| Compound | Symmetry | System | Method | Remark | Result |
|---|---|---|---|---|---|
| NbB₂ | P6/mmm, No. 191 | chlorine trapped by the niobium vacancy, Cl with 10 B and 2 Nb neighbors | RPBE on rescaled r²SCAN geometries | not checked against measurements; the real crystal is probably full of vacancies, unlike this ideal one; the small cell strains the interstitial, raising its energy | interstitial Cl–vacancy binding energy without zero-point correction (positive = attractive) 4.99 eV; Cl–vacancy binding energy (relative to interstitial Cl, positive for attraction, with r2SCAN ZPE correction) 5.02 eV |
| TaN | P6̄m2, No. 187 | chlorine trapped by the tantalum vacancy, Cl with 6 N and 7 Ta neighbors | RPBE on rescaled r²SCAN geometries | not checked against measurements; the small cell strains the interstitial, raising its energy | interstitial Cl–vacancy binding energy without zero-point correction (positive = attractive) 5.41 eV; Cl–vacancy binding energy (relative to interstitial Cl, positive for attraction, with r2SCAN ZPE correction) 5.44 eV |
| TiB₂ | P6/mmm, No. 191 | chlorine trapped by the titanium vacancy, Cl with 6 B and 2 Ti neighbors | r2SCAN meta-GGA | not checked against measurements | interstitial Cl–vacancy binding energy without zero-point correction (positive = attractive) 6.76 eV; E_b of interstitial Cl to the vacancy (with ZPE, E_b > 0 for attraction) 6.80 eV |
| Ti2CN | I41/amd | Cl trapped at a vacancy of N, Cl next to 6 Ti and 8 C and 4 N | r²SCAN+rVV10 on rescaled r²SCAN geometries | not checked against measurements; the lowest interstitial has a host atom off its site, which may take a high barrier to reach; in the undisturbed crystal it would dissolve less, bind to vacancies much more strongly and perhaps move faster; the small cell strains the interstitial, raising its energy | interstitial Cl–vacancy binding energy without zero-point correction (positive = attractive) 6.29 eV; Cl–vacancy binding energy (relative to interstitial Cl, positive for attraction, with r2SCAN ZPE correction) 6.29 eV |